Simulation summary

r2SCAN on HSE06 geometries run on α-Al2O3 (R-3c), Cl on O's site next to Mg on Al's site, charge +1, spin 1/2, about C1 symmetry, nucleus: Al with 6 O at 1.82 to 2.03 Å, 1.86 Å from the atom with the most spin (remark: this charge is never the stable one; the isotropic part lacks core polarization) finished: isotropic hyperfine parameter a for ²⁷Al = -23.1 MHz, ²⁷Al dipolar hyperfine coupling b (A∥ = a_iso + 2b) = 0.64 MHz
ωB97M-V without VV10//ωB97X-D3(BJ) run on gaseous WF5(NiPr2), name: (diisopropylamido)pentafluorotungsten (remark: not checked against measurements) finished: static isotropic electronic polarizability α_iso = 19.4 Å^3
PBEsol at r2SCAN's lattice run on cubic Y2O3 (Ia-3), Al on Y's site next to N on O's site, charge -1, C1 symmetry, local vibrational mode: the only one found about its light atoms (remark: its lab check passed, but had no case like this; may lie within the host's longitudinal optical band) finished: wave number within the harmonic approximation = 625 1/cm
harmonic transition-state theory on rev-vdW-DF2 run on reaction Ni(tmeda)Cl2* → Ni(CH3N(CH2)CH2CH2N(CH3)CH3)Cl2* + H* on Ni/Si-terminated NiSi(111) precovered with 7.8 Ni per nm², 1.54 nm² cell, tmeda: tetramethylethylenediamine (remark: this method missed its lab check on clean surfaces' barriers; an adsorbed state may be short-lived; it may split as it lands; may be too fast, as any rise to the separated fragments isn't counted) finished: log10 k_fwd (s⁻¹) at 200 °C = 3.0, log10 k_fwd (s⁻¹) at 300 °C = 4.7, log10 k_fwd (s⁻¹) at 400 °C = 5.9